First-principles data

Within r2SCAN+rVV10, iPrOH adsorbed on Co(0001), with a full layer of H in fcc hollows (coverage 1.19 per nm², intact) is found to have a shortest nonbonded distance from adsorbate O to surface Co of 3.22 Å.